DFT results

We ran PBEsol on AgCo2NiF8 (silver cobalt nickel fluoride) (Cmmm) (remark: not the ground state) and found that its enthalpy of formation is -1.52 eV per atom.